Q: What does PET-OMAD-S+D3(BJ) (machine-learned potential) give for monoclinic MgZnW2O8 in P2 (uniaxial strain ∥ [001]: +1.2%)?
A: The strain-induced change in total energy is 1.005 meV per atom and the uniaxial tensile stress (negative in compression) is 2.451 GPa.

Q: What does GFN1-xTB (tight binding) give for 2H-WSe2 (uniaxial strain ∥ [11-20]: +3%)?
A: The strain-induced change in total energy is 8.584 meV per atom and the uniaxial tensile stress (negative in compression) is 4.669 GPa.

Q: What does PET-OMat-S (machine-learned potential) give for trigonal InGaAl4N6 in P3m1 (biaxially strained by +1.5% in the (0001) plane)?
A: The strain-induced change in total energy is 6.103 meV per atom and the avg. in-plane stress (+ = tension) is 5.411 GPa.

Q: What does GFN1-xTB (tight binding) give for monoclinic Pb2SiSe4 in P21/c (biaxially strained by +1.5% in the (001) plane)?
A: The strain-induced change in total energy is 1.182 meV per atom and the avg. in-plane stress (+ = tension) is 0.480 GPa.

Q: What does r²SCAN give for CdHgSSe in Pmm2 (+2.4% biaxial strain in the (001) plane)?
A: The strain-induced change in total energy is 3.746 meV per atom and the avg. in-plane stress (+ = tension) is 0.933 GPa.

Task: estimate the PBE+D3(BJ) result for trigonal InGa2As2Sb in P3m1 (uniaxial strain ∥ [1-100]: -1.2%).
Answer: strain-induced change in total energy 0.924 meV per atom and uniaxial tensile stress (negative in compression) -0.910 GPa

Task: estimate the PET-MAD-S 1.6 (machine-learned potential) result for HfZrTiN3 in P3m1 (-1.2% biaxial strain in the (0001) plane).
Answer: strain-induced change in total energy 3.764 meV per atom and avg. in-plane stress (+ = tension) -4.550 GPa

Q: What does PBEsol give for tetragonal GeSe2 in I-42d (uniaxial strain ∥ [001]: +3%)?
A: The strain-induced change in total energy is 0.811 meV per atom and the uniaxial tensile stress (negative in compression) is 0.337 GPa.

Task: estimate the SevenNet-0+D3(BJ) (machine-learned potential) result for rock-salt GaN in Fm-3m (-1.5% biaxial strain in the (001) plane).
Answer: strain-induced change in total energy 3.405 meV per atom and avg. in-plane stress (+ = tension) -3.890 GPa

Q: What does MACE-MPA-0 (machine-learned potential) give for monoclinic MnCoSb2As2 in Pm ([010]–[001] shear strain: +1.8%)?
A: The strain-induced change in total energy is 0.909 meV per atom and the shearing stress is 0.876 GPa.

Q: What does PET-OMat-S+D3(BJ) (machine-learned potential) give for trigonal Ga4SeS3 in P3m1 (uniaxial strain ∥ [1-100]: +2.4%)?
A: The strain-induced change in total energy is 3.858 meV per atom and the uniaxial tensile stress (negative in compression) is 2.251 GPa.

Q: What does SevenNet-0 (machine-learned potential) give for ScInGa2O6 in R3 (-2% uniaxial strain along [1-100])?
A: The strain-induced change in total energy is 2.747 meV per atom and the uniaxial tensile stress (negative in compression) is -3.903 GPa.

Task: estimate the PBEsol result for rhombohedral In2GaAl2P5 in R3m (uniaxial strain ∥ [1-100]: +1.2%).
Answer: strain-induced change in total energy 1.067 meV per atom and uniaxial tensile stress (negative in compression) 1.284 GPa

Q: What does PET-OMAD-S (machine-learned potential) give for delta-MoN in P63mc (-1% biaxial strain in the (0001) plane)?
A: The strain-induced change in total energy is 3.320 meV per atom and the avg. in-plane stress (+ = tension) is -5.533 GPa.

Q: What does rigid-ion Morse (force field) give for monoclinic MgZn3O4 in Pm ([100]–[001] shear strain: +3%)?
A: The strain-induced change in total energy is 1.381 meV per atom and the shearing stress is 1.261 GPa.

Task: estimate the PET-OMat-S (machine-learned potential) result for Heusler MnNi2Ge in Fm-3m (under uniaxial strain of +3% in the [001] direction, other dimensions fixed).
Answer: strain-induced change in total energy 5.103 meV per atom and uniaxial tensile stress (negative in compression) 4.344 GPa

Q: What does revPBE give for trigonal HgZnSTe in P3m1 (biaxially strained by +1.5% in the (0001) plane)?
A: The strain-induced change in total energy is 3.607 meV per atom and the avg. in-plane stress (+ = tension) is 1.221 GPa.

Q: What does PET-OMat-S (machine-learned potential) give for tetragonal ScGaN2 in P4/mmm (biaxially strained by +4.5% in the (001) plane)?
A: The strain-induced change in total energy is 40.34 meV per atom and the avg. in-plane stress (+ = tension) is 12.02 GPa.

Q: What does PET-MAD-S 1.6 (machine-learned potential) give for shandite-type Ni3In2S2 (uniaxial strain ∥ [0001]: -1.5%)?
A: The strain-induced change in total energy is 1.501 meV per atom and the uniaxial tensile stress (negative in compression) is -1.957 GPa.

Q: What does MACE-MPA-0 (machine-learned potential) give for hexagonal LaIr3Ge2 in P6/mmm (under uniaxial strain of +3% in the [1-100] direction, other dimensions fixed)?
A: The strain-induced change in total energy is 14.22 meV per atom and the uniaxial tensile stress (negative in compression) is 8.075 GPa.

Q: What does LDA give for tetragonal NaBiTe2 in I41/amd ([110]–[001] shear strain: +4.5%) (remark: doubtful: the cells may differ in a second way, such as a distortion that only some of them made, so their differences needn't come from the stated change)?
A: The strain-induced change in total energy is 1.893 meV per atom and the shearing stress is 0.471 GPa.

Q: What does SevenNet-0 (machine-learned potential) give for orthorhombic Pt10GaAlP2 in Pmmm (uniaxial strain ∥ [100]: -1.5%)?
A: The strain-induced change in total energy is 0.760 meV per atom and the uniaxial tensile stress (negative in compression) is -1.067 GPa.

Task: estimate the PET-OMat-S (machine-learned potential) result for InGaAl4Sb6 in P3m1 (+1.6% biaxial strain in the (0001) plane).
Answer: strain-induced change in total energy 4.728 meV per atom and avg. in-plane stress (+ = tension) 1.488 GPa

Task: estimate the LDA result for cubic Si3Ge5 in P-43m (biaxially strained by -1% in the (001) plane).
Answer: strain-induced change in total energy 2.089 meV per atom and avg. in-plane stress (+ = tension) -1.633 GPa

Task: estimate the PBE result for trigonal Sr3MgNb2O9 in P-3m1 (under uniaxial strain of +1% in the [11-20] direction, other dimensions fixed).
Answer: strain-induced change in total energy 0.989 meV per atom and uniaxial tensile stress (negative in compression) 2.360 GPa

Q: What does PET-OMat-S (machine-learned potential) give for tetragonal SrCu2O2 in I41/amd (biaxially strained by +2% in the (001) plane)?
A: The strain-induced change in total energy is 3.157 meV per atom and the avg. in-plane stress (+ = tension) is 1.661 GPa.

Q: What does MACE-MPA-0 (machine-learned potential) give for rhombohedral BiAlO3 in R3m (biaxially strained by +1.2% in the (0001) plane)?
A: The strain-induced change in total energy is 3.545 meV per atom and the avg. in-plane stress (+ = tension) is 3.939 GPa.

Q: What does GFN1-xTB (tight binding) give for InGaP2 in P3m1 (-1.6% biaxial strain in the (0001) plane)?
A: The strain-induced change in total energy is 5.661 meV per atom and the avg. in-plane stress (+ = tension) is -2.401 GPa.

Q: What does PBEsol give for a nanosheet of CuAlTe2 (uniaxial strain of +3% in the sheet plane, transverse to the shortest primitive vector)?
A: The strain-induced change in total energy is 6.280 meV per atom and the uniaxial stress as force per unit width (positive for tension) is 1.630 N/m.

Task: estimate the PET-OMat-S (machine-learned potential) result for PtNiGeSi in Pmn21 (+3% uniaxial strain along [010], other dimensions held).
Answer: strain-induced change in total energy 7.985 meV per atom and uniaxial tensile stress (negative in compression) 5.600 GPa

Task: estimate the vdW-DF-cx result for cubic Cs2CuF6 in Fm-3m (uniaxial strain ∥ [111]: -2%) (remark: doubtful).
Answer: strain-induced change in total energy 9.786 meV per atom and uniaxial tensile stress (negative in compression) -0.355 GPa

Q: What does SevenNet-l3i5+D3(BJ) (machine-learned potential) give for tetragonal Sc4AlN5 in I4/mmm (uniaxial strain ∥ [100]: -1%)?
A: The strain-induced change in total energy is 1.247 meV per atom and the uniaxial tensile stress (negative in compression) is -3.761 GPa.